DFT results

compound & case & theory & remark & Arrhenius activation energy of molecular desorption (250 °C) [eV] & log10 of the rate constant of molecular desorption in s⁻¹ (150 °C) & log10 of the rate constant of molecular desorption in s⁻¹ (250 °C) & log10 of the rate constant of molecular desorption in s⁻¹ (350 °C) & log10 of the rate constant of molecular desorption in s⁻¹ (450 °C) \\
\hline
methyl-functionalized amorphous SiO2 (model of SiOCH) with 2.8 Si-CH3/nm² and 1.4 OH/nm² & (benzene)(1,3-cyclohexadiene)ruthenium adsorbed, 1.45 nm² supercell & transition-state theory on HSE06-D3(BJ)//r2SCAN+rVV10 & not checked against measurements; one patch of a glass that a learned potential made; the slab may have a lower form & 0.77 & 8.9 & 10.6 & 11.8 & 12.6 \\
β-Si3N4(0001) surface with OH and NH densities of 6.0 and 6.0 nm⁻², respectively & tetrakis(ethylmethylamido)hafnium adsorbed, 1.50 nm² supercell & transition-state theory on HSE06-D3(BJ)//r2SCAN+rVV10 & not checked against measurements; the slab has a lower form & 1.11 & 7.1 & 9.6 & 11.3 & 12.5 \\